Simulation summary

orthorhombic CaTiO3 (Pnma), -1% uniaxial strain along [001] by WC => elastic strain energy 0.901 meV atom⁻¹, tension-positive uniaxial stress -2.429 GPa
hexagonal close-packed Tc, +2.4% uniaxial strain parallel to [1-100] by r²SCAN (remark: doubtful) => elastic strain energy 8.129 meV atom⁻¹
Al5P4As (I-4), (001) plane strained biaxially by -2% by GFN1-xTB (tight binding) => elastic strain energy 5.579 meV atom⁻¹, direction-averaged in-plane stress σ_ip (positive for tension) -2.139 GPa
4H-SiC (P63mc), -1.5% biaxial strain in the (0001) plane by PBE => elastic strain energy 8.948 meV atom⁻¹, direction-averaged in-plane stress σ_ip (positive for tension) -9.288 GPa
Ge6TeSe5 (Cm), +1.2% uniaxial strain parallel to [001] by MACE-MPA-0 (machine-learned potential) => elastic strain energy 0.388 meV atom⁻¹, tension-positive uniaxial stress 0.399 GPa
RuCo2NiSi8 (R3m), +1% biaxial strain in the (10-10) plane by PET-OMat-S (machine-learned potential) => elastic strain energy 1.539 meV atom⁻¹, direction-averaged in-plane stress σ_ip (positive for tension) 1.835 GPa
wurtzite BeO (P63mc), +1% biaxial strain in the (0001) plane by PBEsol => elastic strain energy 2.039 meV atom⁻¹, direction-averaged in-plane stress σ_ip (positive for tension) 5.061 GPa
CdZn3S2Se2 (P3m1), (0001) plane strained biaxially by -1.2% by SevenNet-l3i5 (machine-learned potential) => elastic strain energy 2.153 meV atom⁻¹, direction-averaged in-plane stress σ_ip (positive for tension) -1.253 GPa
gamma-TaNO, uniaxially strained by +1.6% along [100], zero transverse strain by MACE-MPA-0 (machine-learned potential) => elastic strain energy 3.440 meV atom⁻¹, tension-positive uniaxial stress 4.853 GPa
In2GaAl3N6 (Cm), +2.4% uniaxial strain parallel to [100] by PBEsol => elastic strain energy 4.923 meV atom⁻¹, tension-positive uniaxial stress 5.510 GPa
CdHgS2 (P3m1), (0001) plane strained biaxially by +0.75% by Stillinger-Weber (force field) => elastic strain energy 1.091 meV atom⁻¹, direction-averaged in-plane stress σ_ip (positive for tension) 0.926 GPa
RuIr2Co (C2/m), (001) plane strained biaxially by -1.6% by MACE-MPA-0 (machine-learned potential) => elastic strain energy 14.04 meV atom⁻¹, direction-averaged in-plane stress σ_ip (positive for tension) -10.63 GPa
Si3Ge2Sn (P3m1), +3.6% biaxial strain in the (0001) plane by PBEsol => elastic strain energy 27.86 meV atom⁻¹, direction-averaged in-plane stress σ_ip (positive for tension) 5.089 GPa
tetragonal BaTiO3, +2.4% biaxial (100) strain at constant perpendicular cell length by HSEsol (remark: doubtful: it includes the strain energy of another functional's geometry) => elastic strain energy 15.35 meV atom⁻¹
MgZnO2 (Pmc21), [001]–[100] shear strain: +1.5% by PET-MAD-S 1.6 (machine-learned potential) => elastic strain energy 0.433 meV atom⁻¹, τ 0.731 GPa
α-Ti (P63/mmc), +1% biaxial strain in the (0001) plane by MEAM (force field) => elastic strain energy 2.200 meV atom⁻¹, direction-averaged in-plane stress σ_ip (positive for tension) 1.990 GPa
InGa3Se2S2 (P3m1), (0001) plane strained biaxially by +1.2% by PBE+D3(BJ) => elastic strain energy 2.053 meV atom⁻¹, direction-averaged in-plane stress σ_ip (positive for tension) 1.222 GPa
Ge4SSe3 (Pm), +1% uniaxial strain along [001], other dimensions held by LDA => elastic strain energy 0.502 meV atom⁻¹, tension-positive uniaxial stress 0.745 GPa
RuIrO4 (P-421m), +1.5% biaxial strain in the (110) plane by MACE-MPA-0 (machine-learned potential) => elastic strain energy 7.848 meV atom⁻¹, direction-averaged in-plane stress σ_ip (positive for tension) 7.512 GPa
WTi3Si4 (Pmm2), -3% uniaxial strain parallel to [001] by PET-MAD-S 1.6 (machine-learned potential) => elastic strain energy 3.737 meV atom⁻¹, tension-positive uniaxial stress -2.418 GPa
W4Se7Te (P3m1), (0001) plane strained biaxially by -3% by SevenNet-0+D3(BJ) (machine-learned potential) => elastic strain energy 25.48 meV atom⁻¹, direction-averaged in-plane stress σ_ip (positive for tension) -6.787 GPa
rutile TiO2, -1% uniaxial strain parallel to [001] by PBE => elastic strain energy 1.231 meV atom⁻¹, tension-positive uniaxial stress -3.833 GPa
Al3As2Sb (Imm2), [100]–[001] shear strain: +1.12% by PBE => elastic strain energy 0.438 meV atom⁻¹, τ 0.498 GPa
rock salt BaS, -1% uniaxial strain parallel to [001] by PBE => elastic strain energy 0.975 meV atom⁻¹, tension-positive uniaxial stress -0.907 GPa